{"compound": "solid Nb(NEt2)5", "system": "molecular P1 phase with a 3-formula-unit primitive cell", "method": "rev-vdW-DF2", "mean Nb-N bond length [Å]": 2.047, "closest approach of hydrogen atoms in different molecules [Å]": 2.07, "shortest non-bonded C...H distance between molecules [Å]": 2.74, "closest approach of carbon atoms in different molecules [Å]": 3.56}